DFT results

With DFT-r2SCAN, we obtain for S on the Sb site (S_Sb) in zinc-blende GaSb (F4̄3m) (defect charge +1, local symmetry Td) a mean bond length d_S–Ga from the defect S to its 4 nearest Ga atoms (64-atom host supercell, 1×1×1 k-mesh) of 2.555 Å and a total spin moment m_spin of 0 μB.